Formula, Symmetry, System, Theory, Remark, Result
bare ruthenium(0001), -, "reaction MoCl5 → MoCl4* + Cl* at a full inhibitor layer of trimethoxy(propyl)silane (bound by Si(nPr)(OMe)3 → SiC6H15O3* + ½ H2; 1.9 per nm²), less one molecule per cell,, 1.57 nm² supercell, gas pressure 10 Pa", transition-state theory on r²SCAN+rVV10, not checked against measurements; with estimated vibrations, "activation energy of the reaction from the adsorbed state, from the local Arrhenius slope at 400 °C 0.24 eV; log10 of the prefactor of the reaction from the adsorbed state in s⁻¹ at 400 °C 13.2; log10 of the forward rate constant from the adsorbed state (s⁻¹) at 400 °C 11.4; log₁₀ of the forward reaction rate per surface site (s⁻¹) at 400 °C, back reaction ignored 4.1"
zinc-blende AlAs, F-43m, "vacancy on As's site, charge +1, no free-carrier scattering, 1e20 defects/cm³, 300 K, relaxation-time approximation", PBEsol (partly with r²SCAN force constants) + T-matrix and Boltzmann transport, "the same calculation in r2SCAN missed its lab check on dopants that give free carriers; the defect's scattering is probably a little low; a lower structure may have been missed; this charge state may not be the stable one; rough, as an atom is too loosely held to be harmonic", frequency up to which the spectral thermal conductivity integrates to 50% of κ_lat 2.2 THz; phonon MFP at 50% thermal conductivity accumulation 30 nm